First-principles data

* Ti$_{2}$NbCN$_{2}$ (space group P6$_{3}$mc, hexagonal): GGA-PBEsol magnetic moment 0.00 Bohr magnetons per atom
* thallium oxide Tl$_{2}$O (space group R$\bar{3}$m, rhombohedral): r²SCAN density 9.87 g/cc, cohesive energy per atom 3.00 eV per atom; vs measured: Tl2O (rhombohedral, R-3m): density 10.36 g/cm³
* Pt-Zn-Ga compound Pt$_{10}$Zn$_{7}$Ga$_{3}$ (space group Pmm2, orthorhombic): r²SCAN density 15.18 g/cc, E$_{compound}$ − E$_{competing}$ phases 31 meV per atom, cohesive energy per atom 4.39 eV per atom, DOS(E$_{F}$) 0.19 per eV per atom
* HfO(SeO$_{3}$) (space group C2/c, monoclinic): r2SCAN, of the electrons alone, at long wavelengths birefringence δ 0.146, index of refraction 1.886
* barium bismuth fluoride Ba$_{4}$Bi$_{3}$F$_{4}$ (space group I4/mmm, tetragonal): r2SCAN+rVV10 width of the transparency window above the lowest plasmon 0.00 eV, spectral bandwidth of optical hyperbolicity 2.10 eV, CIELAB chroma C*$_{ab}$ 41, L* 77, a* (CIE 1976 L*a*b*) 4, b* 40
* Mg2CdV2O8 (space group P21/c), temperature: 300: r²SCAN r2SCAN BTE lattice thermal conductivity along c at room temperature 1.52 W m⁻¹ K⁻¹
* iron tungsten oxide Fe$_{6}$WO$_{12}$ (space group R$\bar{3}$, rhombohedral): harmonic phonons (r2SCAN, with PBEsol+U's Born charges) lowest zone-centre optical mode frequency calculated with r2SCAN (negative if imaginary) 126 cm^-1, highest Γ-point phonon frequency without LO-TO splitting (r2SCAN) 827 cm^-1, lowest phonon frequency at cell-doubling wave vectors from r2SCAN (negative values denote imaginary modes) 79 cm^-1, r²SCAN minimum phonon frequency (negative if imaginary, otherwise set to 0) 0 cm^-1, r²SCAN maximum phonon frequency ω$_{max}$ 832 cm^-1, average phonon frequency ⟨ω⟩ calculated with r2SCAN 354 cm^-1
* Cu2AuPSe4 (space group I-42m): r²SCAN density 6.45 g/cc, E$_{compound}$ − E$_{competing}$ phases 58 meV per atom, cohesive energy per atom 3.21 eV per atom
* magnesium cadmium telluride Mg$_{2}$CdTe$_{3}$ (space group Imm2, orthorhombic): r2SCAN+rVV10 V/N 33.8 Å^3/atom
* Hf3NbNi2 (space group Fd-3m): r²SCAN formation enthalpy -0.23 eV per atom
* CrGeS$_{3}$ (space group R$\bar{3}$, rhombohedral): r2SCAN+rVV10 magnetic moment 0.00 Bohr magnetons per atom
* Al2Ti2GeO9 (space group C2/c): r²SCAN electronic dielectric permittivity ε$_{el}$ (r2SCAN meta-GGA) 4.73